Computed values

[DD-r2SCAN] bixbyite diindium trioxide, fluorine atom occupying an oxygen lattice site paired with the indium vacancy (FO–VIn), 6-fold O-coordinated In site, mean distance 2.19 Å, total magnetic moment 1 μB for q = +1 and 0 μB for q = 0 (remark: one charge is never the lowest (negative U); the host also self-traps holes; such values missed their lab check): 0 K emission peak width (FWHM) for capture of a VBM hole by the 0 charge state = 0.51 eV